Computed values

| Formula | Space group | Case | Functional | Remark | Result | experiment |
|---|---|---|---|---|---|---|
| CaRu₂Zn₂B | P4/mmm | - | r2SCAN | - | D(E) averaged from about 0.2 eV below to about 0.2 eV above E_F 0.639 states/eV per atom; directionally averaged bare plasma frequency 3.173 eV; in-plane Drude plasma frequency 2.943 eV; unscreened plasma frequency along c 3.588 eV; orientationally averaged ρλ figure of merit 16.18 10⁻¹⁶ Ω m²; ab-plane ρ × λ 16.96 10⁻¹⁶ Ω m² | - |
| YAu₂Al | Fm3̄m | - | PBEsol | - | D(E) averaged from about 0.2 eV below to about 0.2 eV above E_F 0.422 states/eV per atom; C11 137.3 GPa; C12 102.8 GPa; C44 -7.33 GPa | - |
| Zn6In2N | Fm-3m | - | SOGGA | doubtful: the k-mesh, or the interpolation on it, may be too coarse | D(E) averaged from about 0.2 eV below to about 0.2 eV above E_F 0.231 states/eV per atom | - |
| BaYTe2 | R-3m | - | LDA | - | D(E) averaged from about 0.2 eV below to about 0.2 eV above E_F 0.438 states/eV per atom; average electron speed at the Fermi level 5.924 10⁵ m/s | - |
| L12 CoPt₃ | - | ε_biax = -3% in the (001) plane | LDA | - | D(E) averaged from about 0.2 eV below to about 0.2 eV above E_F 1.424 states/eV per atom; average electron speed at the Fermi level 3.086 10⁵ m/s; spin polarisation near the Fermi level -41.87 %; largest on-site spin moment 1.932 μ_B | unstrained CoPt3 (L1_2 ordered, Pm-3m): ordered moment = 1.64 μB (for Co, bulk, chemically ordered, polarized neutron scattering) |
| MgRhCuIn | Pmmm | - | HISS | - | D(E) averaged from about 0.2 eV below to about 0.2 eV above E_F 0.303 states/eV per atom; average electron speed at the Fermi level 9.337 10⁵ m/s | - |
| YPd₂B₂C | I4/mmm | - | r2SCAN | - | D(E) averaged from about 0.2 eV below to about 0.2 eV above E_F 0.447 states/eV per atom; directionally averaged bare plasma frequency 5.011 eV; in-plane Drude plasma frequency 4.907 eV; unscreened plasma frequency along c 5.215 eV; orientationally averaged ρλ figure of merit 10.76 10⁻¹⁶ Ω m²; ab-plane ρ × λ 10.99 10⁻¹⁶ Ω m² | - |
| Pt₂CuGe | Cmmm | - | r2SCAN | - | D(E) averaged from about 0.2 eV below to about 0.2 eV above E_F 0.439 states/eV per atom; average electron speed at the Fermi level 5.283 10⁵ m/s; shear modulus (VRH average) 32.82 GPa; Hill-averaged Young's modulus 93.29 GPa; directionally averaged bare plasma frequency 5.401 eV; orientationally averaged ρλ figure of merit 11.41 10⁻¹⁶ Ω m² | - |
| GaAlNAs | P-4m2 | on the lattice of GaAlNP | r2SCAN | - | D(E) averaged from about 0.2 eV below to about 0.2 eV above E_F 0.102 states/eV per atom | - |
| CaZn2La | Fm-3m | - | BLYP | - | D(E) averaged from about 0.2 eV below to about 0.2 eV above E_F 0.775 states/eV per atom | - |
| MoV₂S₆ | R3̄ | - | HSE06 | - | D(E) averaged from about 0.2 eV below to about 0.2 eV above E_F 0.448 states/eV per atom | - |
| MnRu₂Bi | Fm3̄m | cell parameters taken from MnRu₂Sb | optB86b-vdW+SOC | - | D(E) averaged from about 0.2 eV below to about 0.2 eV above E_F 0.709 states/eV per atom; largest on-site spin moment 3.416 μ_B; highest atom-resolved orbital moment m_L in absolute value 0.045 μ_B | - |
| CoTlSi | P2₁/m | - | optB86b-vdW | doubtful: it relaxed to a cell whose proportions differ from the given one's by over 8% | D(E) averaged from about 0.2 eV below to about 0.2 eV above E_F 0.516 states/eV per atom | - |
| Ag₂CuAl₃ | P3m1 | - | HSE06 | - | D(E) averaged from about 0.2 eV below to about 0.2 eV above E_F 0.302 states/eV per atom | - |
| TiMo₂V | F4̄3m | - | r2SCAN | - | D(E) averaged from about 0.2 eV below to about 0.2 eV above E_F 1.278 states/eV per atom; average electron speed at the Fermi level 4.433 10⁵ m/s; directionally averaged bare plasma frequency 7.234 eV; orientationally averaged ρλ figure of merit 4.893 10⁻¹⁶ Ω m² | - |
| HfNi | P4/nmm | - | LDA | - | D(E) averaged from about 0.2 eV below to about 0.2 eV above E_F 1.159 states/eV per atom; average electron speed at the Fermi level 2.008 10⁵ m/s | - |
| SrPdCuGe₂ | I4̄m2 | - | SG4 | - | D(E) averaged from about 0.2 eV below to about 0.2 eV above E_F 0.477 states/eV per atom | - |
| MgHfPtZn | F4̄3m | ε_biax = +1.5% in the (001) plane | r2SCAN | - | D(E) averaged from about 0.2 eV below to about 0.2 eV above E_F 0.426 states/eV per atom; average electron speed at the Fermi level 4.501 10⁵ m/s; E_strain 2.568 meV atom⁻¹; average in-plane normal stress (+ tensile, − compressive) 1.785 GPa | - |
| Ir₄GeSi | P4/mmm | - | rev-vdW-DF2 | - | D(E) averaged from about 0.2 eV below to about 0.2 eV above E_F 0.882 states/eV per atom | - |
| Ta₂W₂Al | I4/mmm | cell parameters taken from Ta₂W₂Cu | LDA (VWN) | - | D(E) averaged from about 0.2 eV below to about 0.2 eV above E_F 0.857 states/eV per atom | - |
| CaIrMnSi₂ | I4̄m2 | - | HSE03 | - | D(E) averaged from about 0.2 eV below to about 0.2 eV above E_F 0.366 states/eV per atom; spin polarisation near the Fermi level 14.22 %; largest on-site spin moment 3.795 μ_B | - |
| CoNiB₂ | Amm2 | under an applied pressure of 8 GPa | r²SCAN+rVV10 | - | D(E) averaged from about 0.2 eV below to about 0.2 eV above E_F 0.465 states/eV per atom; average electron speed at the Fermi level 3.631 10⁵ m/s; directionally averaged bare plasma frequency 5.136 eV; orientationally averaged ρλ figure of merit 7.847 10⁻¹⁶ Ω m² | - |
| SrAuZnSi2 | I-4m2 | - | WC | - | D(E) averaged from about 0.2 eV below to about 0.2 eV above E_F 0.229 states/eV per atom | - |
| RbF₂ | I4/mmm | uniaxially strained by +2% along [100] | MS-PBEl | - | D(E) averaged from about 0.2 eV below to about 0.2 eV above E_F 1.681 states/eV per atom; average electron speed at the Fermi level 0.650 10⁵ m/s | - |
| Rb₂Cd₂H₄ClF | I4/mmm | - | PBEsol | - | D(E) averaged from about 0.2 eV below to about 0.2 eV above E_F 0.073 states/eV per atom | - |
| LaNi2Si2 | I4/mmm | - | PBEsol | - | D(E) averaged from about 0.2 eV below to about 0.2 eV above E_F 0.791 states/eV per atom | - |
| Ag₃Zn | I4/mmm | - | LDA (VWN) | - | D(E) averaged from about 0.2 eV below to about 0.2 eV above E_F 0.277 states/eV per atom; average electron speed at the Fermi level 13.16 10⁵ m/s | - |
| Hf₂RuCu | Fm3̄m | uniaxially strained by -1.6% along [110] | MS-PBEl | - | D(E) averaged from about 0.2 eV below to about 0.2 eV above E_F 0.681 states/eV per atom; average electron speed at the Fermi level 3.759 10⁵ m/s | - |
| Y2LiSi2 | P4/mbm | on the lattice of Y2IrSi2 | PBEsol | doubtful | D(E) averaged from about 0.2 eV below to about 0.2 eV above E_F 0.487 states/eV per atom | - |
| SnSi₃ | Pmma | uniaxially strained by -3% along [001] | r2SCAN | - | D(E) averaged from about 0.2 eV below to about 0.2 eV above E_F 0.097 states/eV per atom; E_strain 6.660 meV atom⁻¹; uniaxial stress σ (positive in tension) -2.976 GPa | - |
| LaTi₂Ga₂ | I4/mmm | cell parameters taken from LaSc₂Ga₂ | rVV10 | - | D(E) averaged from about 0.2 eV below to about 0.2 eV above E_F 1.073 states/eV per atom; spin polarisation near the Fermi level 16.05 %; largest on-site spin moment 0.725 μ_B | - |
| Mn₃Si₂Al | Cmmm | cell parameters taken from Mn₃Ga₂Al | LDA | - | D(E) averaged from about 0.2 eV below to about 0.2 eV above E_F 0.677 states/eV per atom; spin polarisation near the Fermi level -42.04 %; largest on-site spin moment 2.162 μ_B | - |